Simulation summary

At the r2SCAN+rVV10 level, a hexagonal Dy(10-10)/cubic TlCl(100) stack (remark: this method failed a lab check: work of separation) shows an interface separation energy of 1.61 J/m2.
According to r2SCAN+rVV10, Mg(0001) on LaScO3(100) (remark: this method failed a lab check: a work of adhesion's change between two substrates) has a work of interfacial separation per unit area of 1.00 J/m2, an adhesion work (no more than twice the surface energy of the metal) of 1.00 J/m2 and a wetting angle θ of 60 deg.
According to r2SCAN+rVV10, CoAl(110) on VN(001) has a work of interfacial separation per unit area of 2.02 J/m2, an adhesion work (no more than twice the surface energy of the metal) of 2.02 J/m2, a wetting angle θ of 104 deg and an interface distance d_int of 1.55 angstrom.
At the r2SCAN+rVV10 level, P213 RhSi(110) on Pnma MoO3(100) (remark: this method failed a lab check: work of separation) shows an interface separation energy of 1.18 J/m2.